Calculated properties

According to GGA-PBEsol, nickel in Fm-3m, #225 has a bulk modulus of 231 GPa. Experiment gives it a bulk modulus of 188 GPa (fcc, 0 K).
According to r²SCAN, AuV2Ta2C3 in P6_3/mmc, #194 (remark: the magnetic order is undecided) has a magnetic moment of 0.0 μB/atom.
At the r2SCAN+rVV10 level, the HgTeSe2(100) surface in P2_1, #4 shows a surface energy of 0.3 J/m2.
According to r²SCAN, rock-salt magnesium selenide in Fm-3m, #225 has a formation energy of -1.5 eV/atom. As measured, it has a formation enthalpy of -272 kJ/mol (NaCl type (B1), 298 K).
At the HSE06, on the structure from r2SCAN+U level, K2Fe2O(BO3)2 in P321 shows an electronic permittivity of 2.86.
According to phonons alone in r2SCAN, at 300 K, YLa2O3 in P-3m1, #164 has a mean free path of electrons at 300 K in r2SCAN, with any correction for spin-orbit coupling of 2.8 nm and a phonon-limited resistivity at 300 K in r2SCAN, with any correction for spin-orbit coupling of 49.72 μΩ cm.
According to r2SCAN, with independent particles, Ru2ThB2 in Fddd, #70 has a film's extinction coefficient k at 365 nm of 2.86 and a film's refractive index n at 365 nm of 3.17.
At the r²SCAN level, IrTl2F6 in P-3m1, #164 shows a volume of 16 Å³/atom.
According to vdW-DF-cx, BiThSb in P4/nmm, #129 has a density of 10.43 g/cm³, an energy above competing phases of 45 meV/atom and a states at Fermi level of 0.43 per eV per atom.
According to r²SCAN, Nb5HfC6 in C2/m, #12 has a formation energy of -0.7 eV/atom.
According to GGA-PBEsol, SiTeS in P2_1/c, #14 has a formation energy of -0.3 eV/atom.
According to a calculation of effective masses (r2SCAN on HSE06's structure, without spin-orbit coupling), AlGaO3 in Pna2_1, #33 has a distance from the electrons' edge to the other spin's of 0.00 eV, an electrons' distance to the next band at their edge of 2.40 eV, a holes' least distance to the next band, among the states near their edge of 0.00 eV, a hole mass in the lightest direction of 7.54 mₑ, a hole mass in the heaviest direction of 23.5 mₑ and a distance from the holes' edge to the other spin's of 0.00 eV.